Compound & System & Functional & Remark & Harmonic wavenumber (intensity-weighted mean) [cm-1] \\
\hline
hydroxylated α-cristobalite SiO$_{2}$(101) (single silanols, 4.9 OH/nm²) & band of the rock of CH3 bonded to C (mixed with the C-C stretch of CH3 bonded to C; rock of CH2 bonded to C and N; the 2nd highest in wavenumber of 7 such; 6 modes per cell) at the reacting site after the step O-H* + Hf(NEt2)4 → O-Hf(NEt2)3* + HNEt2, slab model with a cell area of 1.6 nm² & rev-vdW-DF2 & such values missed their lab check in r2SCAN+rVV10; the product may have lower forms & 1060 \\